Calculated properties

cubic Gd2IrHg in Fm-3m, No. 225 | r2SCAN+rVV10 | D_calc: 13.00 g/cm3 | E_hull (compound itself excluded from the hull): 61 meV per atom | crystal binding energy relative to isolated atoms: 4.82 eV per atom | density of states at the Fermi energy: 0.58 per eV per atom